Calculated properties

| compound | symmetry | functional | result |
|---|---|---|---|
| monoclinic CaO₉Si₄ | C2/m | r²SCAN | mass per unit volume 2.70 g/cm3; cohesive energy Ec 6.33 eV atom⁻¹ |
| tetragonal Mo₄P₅ | I4₁md | r²SCAN | net spin moment 0.0 μB per atom |